[PBEsol ΔSCF on r²SCAN+rVV10 geometries] pristine (0001) facet of α-phase Al2O3, C atom (in C4H10AlO; bonded to 3 H and Al, and to Al of the surface) of reacted AlMe2(OiPr) (split into C4H10AlO (on Al and O) and CH3 (on Al)), coverage 0.73 × 10¹⁴ cm⁻² (remark: its lab check passed, but had no case like this; other products may be lower): C 1s core ionization energy (relative to the vacuum level of the surface with no adsorbate, calibrated using one experimental peak) = 289.83 eV
[r²SCAN ΔSCF on r²SCAN+rVV10 geometries] bare Co(0001) slab, C atom (bonded to 3 H and C; one of 2 alike) of intact adsorbed iPrOH, coverage 1.19 × 10¹⁴ cm⁻² (remark: the hole is probably overscreened in this small cell): binding energy E_b of the carbon 1s level with respect to the Fermi energy after calibration to one experimental line = 284.80 eV
[PBEsol ΔSCF on r²SCAN+rVV10 geometries] bare (0001) face of beta-Si3N4, C atom (in C2H6N; bonded to 3 H and N; one of 2 alike) of the adsorbed product of the step SiMe3(NMe2) → SiMe3* + NMe2*, coverage 0.67 × 10¹⁴ cm⁻² (remark: its lab check passed, but had no case like this; the surface is metastable, as it has a lower form; the product may have lower forms): C 1s core ionization energy (relative to the vacuum level of the surface with no adsorbate, calibrated using one experimental peak) = 290.78 eV
[PBEsol ΔSCF on r²SCAN+rVV10 geometries] bare Ru(0001) slab, C atom (in C8H20N2Si; bonded to 3 H and C; C-C 1.53 Å; one of 3 alike) of reacted SiH2(NHtBu)2 (split into C8H21N2Si (on Ru) and H (on Ru)), coverage 0.63 × 10¹⁴ cm⁻² (remark: its lab check passed, but had no case like this; other products may be lower; a charge-transfer final state, so the main line may lie higher): binding energy E_b of the carbon 1s level with respect to the Fermi energy after calibration to one experimental line = 284.63 eV
[r²SCAN ΔSCF on r²SCAN+rVV10 geometries] (101)-oriented α-cristobalite SiO2 with a single-silanol surface concentration of 4.9 × 10¹⁴ cm⁻², C atom (in a molecule with no bond to the surface; bonded to 3 H and C) of intact adsorbed butanal, coverage 0.61 × 10¹⁴ cm⁻² (remark: its lab check passed, but had no case like this; at best metastable, as a reacted form is lower): C 1s core ionization energy (relative to the vacuum level of the surface with no adsorbate, calibrated using one experimental peak) = 290.44 eV
[HSE06 ΔSCF on r²SCAN+rVV10 geometries] gaseous propene, C atom (bonded to 2 H and C), molecule in vacuo: C 1s ionization potential (IP, relative to vacuum, aligned to one experimental line) = 290.24 eV, C 1s XPS peak shift in binding energy, referenced to C with 4 bonded H neighbours in CH4 vapour = -0.60 eV
[PBEsol ΔSCF on r²SCAN+rVV10 geometries] bare Mo(110), C atom (in C2H6Al; bonded to 3 H and Al, and to Mo of the surface) of the adsorbed product of the step AlMe3 → AlMe2* + Me*, coverage 0.89 per nm² (remark: its lab check passed, but had no case like this; the product may have lower forms): binding energy E_b of the carbon 1s level with respect to the Fermi energy after calibration to one experimental line = 283.55 eV
[PBEsol ΔSCF on r²SCAN+rVV10 geometries] bare Rh(111), C atom (in C4MoO4; bonded to O and Mo; one of 2 alike) of reacted Mo(CO)6 (split into C4MoO4 (on Rh) and 2 × CO (on Rh)), coverage 1.01 per nm² (remark: its lab check passed, but had no case like this; other products may be lower): binding energy E_b of the carbon 1s level with respect to the Fermi energy after calibration to one experimental line = 285.17 eV
[RPBE ΔSCF on r²SCAN+rVV10 geometries] clean TiN(100) slab, C atom (bonded to H and 2 C; one of 3 alike) of intact adsorbed (benzene)(1,3-cyclohexadiene)ruthenium, coverage 0.86 × 10¹⁴ cm⁻² (remark: its lab check passed, but had no case like this; partly dissociated, with a bond stretched by over 18%): binding energy E_b of the carbon 1s level with respect to the Fermi energy after calibration to one experimental line = 284.23 eV
[PBEsol ΔSCF on r²SCAN geometries] monoclinic HfO2(001) sandwiched between Ti3AlC(001) electrodes, mean line of the regular C atoms inside the electrode in a stack (remark: one small model of the interface): binding energy of the carbon 1s core level from the Fermi energy, calibrated using one experimental line = 282.34 eV
[r²SCAN ΔSCF on r²SCAN+rVV10 geometries] bare W(110) slab, C atom (in CH3S; bonded to 3 H and S) of reacted MeSH (split into CH3S (on W) and H (on W)), coverage 0.88 × 10¹⁴ cm⁻² (remark: its lab check passed, but had no case like this; other products may be lower): binding energy E_b of the carbon 1s level with respect to the Fermi energy after calibration to one experimental line = 284.84 eV
[r²SCAN ΔSCF on r²SCAN+rVV10 geometries] hydroxylated monoclinic HfO2(-111), with 2.3 terminal OH and 2.3 bridging OH per nm², C atom (in C2H7HfO3; bonded to 3 H and O; one of 2 alike) of the adsorbed product of the step O-Hf(OMe)3* + H2O → O-Hf(OH)(OMe)2* + MeOH (earlier: Hf(OMe)4 monomer binds at O-H and loses OMe as MeOH), coverage 0.76 per nm² (remark: its lab check passed, but had no case like this; the product may have lower forms): C 1s core ionization energy (relative to the vacuum level of the surface with no adsorbate, calibrated using one experimental peak) = 291.26 eV
[HSE06 ΔSCF on r²SCAN+rVV10 geometries] surface-hydroxylated m-ZrO2(-111) (4.5 OH_br/nm²), C atom (in C6H17N2OZr; bonded to 3 H and C; one of 2 alike) of the adsorbed product of the step O-Zr(NEtMe)3* + H2O → O-Zr(NEtMe)2(OH)* + HNEtMe (earlier: Zr(NEtMe)4 binds at O-H and loses NEtMe as HNEtMe), coverage 0.75 × 10¹⁴ cm⁻² (remark: its lab check passed, but had no case like this; the product may have lower forms): C 1s core ionization energy (relative to the vacuum level of the surface with no adsorbate, calibrated using one experimental peak) = 289.78 eV
[r²SCAN ΔSCF on r²SCAN+rVV10 geometries] Ir(111) surface with a 1/4 ML (2×2) oxygen overlayer in fcc hollow sites, C atom (bonded to 3 H and Al; one of 2 alike) of intact adsorbed AlMe2Cl, coverage 0.98 × 10¹⁴ cm⁻² (remark: its lab check passed, but had no case like this; at best metastable, as a reacted form is lower): binding energy E_b of the carbon 1s level with respect to the Fermi energy after calibration to one experimental line = 282.44 eV
[HSE06 ΔSCF on r²SCAN+rVV10 geometries] Si(100)-(2×1) with the dangling bond of every dimer atom saturated by one H, C atom (in C5H13O2Si; bonded to 2 H and 2 C) of the adsorbed product of the step Si-H* + Si(nPr)(OMe)3 → Si-Si(nPr)(OMe)2* + MeOH, coverage 0.85 × 10¹⁴ cm⁻² (remark: its lab check passed, but had no case like this; the product may have lower forms): C 1s core ionization energy (relative to the vacuum level of the surface with no adsorbate, calibrated using one experimental peak) = 289.55 eV
[PBEsol ΔSCF on r²SCAN+rVV10 geometries] gaseous 1-methoxy-2-methyl-2-propanol (Hmmp), C atom (bonded to 2 H, O and C), molecule in vacuo: C 1s ionization potential (IP, relative to vacuum, aligned to one experimental line) = 291.93 eV, C 1s XPS peak shift in binding energy, referenced to C with 4 bonded H neighbours in CH4 vapour = 1.09 eV
[RPBE ΔSCF on r²SCAN+rVV10 geometries] clean RuAl(110) slab, C atom (in C2H5; bonded to 2 H and C, and to 2 Ru of the surface) of reacted ZnEt2 (split into C2H5Zn (on Ru) and C2H5 (on Ru)), coverage 1.00 × 10¹⁴ cm⁻² (remark: its lab check passed, but had no case like this; other products may be lower): binding energy E_b of the carbon 1s level with respect to the Fermi energy after calibration to one experimental line = 284.71 eV
[HSE06 ΔSCF on r²SCAN+rVV10 geometries] bare a-InGaZnO4 surface, C atom (in CF; bonded to F, and to O and Ga of the surface) of reacted CF2 (split into CF (on Ga and O) and F (on Ga and Zn)), coverage 0.86 × 10¹⁴ cm⁻² (remark: its lab check passed, but had no case like this; one small patch, and a learned potential made the glass; other products may be lower; less sure, as electrons probably drifted into a level that the hole pulls down): C 1s core ionization energy (relative to the vacuum level of the surface with no adsorbate, calibrated using one experimental peak) = 295.78 eV
[PBEsol ΔSCF on r²SCAN+rVV10 geometries] gaseous diisopropyltellurium (Te(iPr)2), C atom (bonded to 3 H and C; one of 4 alike), isolated molecule (remark: its lab check passed, but lacked some of these elements): C 1s ionization potential (IP, relative to vacuum, aligned to one experimental line) = 290.47 eV, C 1s XPS peak shift in binding energy, referenced to C with 4 bonded H neighbours in CH4 vapour = -0.37 eV
[r²SCAN ΔSCF on r²SCAN+rVV10 geometries] bare Cu(111), C atom (in CH3Zn; bonded to 3 H and Zn) of reacted ZnMe2 (split into CH3Zn (on Cu) and CH3 (on Cu)), coverage 1.14 per nm² (remark: its lab check passed, but had no case like this; other products may be lower; the hole is probably overscreened in this small cell): binding energy E_b of the carbon 1s level with respect to the Fermi energy after calibration to one experimental line = 283.10 eV
[r²SCAN ΔSCF on r²SCAN+rVV10 geometries] clean AlN(10-10) slab, C atom (in CF; bonded to F, and to N and Al of the surface) of reacted CF2 (split into CF (on Al and N) and F (on Al)), coverage 1.08 × 10¹⁴ cm⁻² (remark: its lab check passed, but had no case like this; other products may be lower; less sure, as electrons probably drifted into a level that the hole pulls down): C 1s core ionization energy (relative to the vacuum level of the surface with no adsorbate, calibrated using one experimental peak) = 291.89 eV
[HSE06 ΔSCF on r²SCAN+rVV10 geometries] gaseous trimethoxyphosphine (P(OMe)3), C atom (bonded to 3 H and O; one of 3 alike), molecule in vacuo: C 1s ionization potential (IP, relative to vacuum, aligned to one experimental line) = 292.36 eV, C 1s XPS peak shift in binding energy, referenced to C with 4 bonded H neighbours in CH4 vapour = 1.52 eV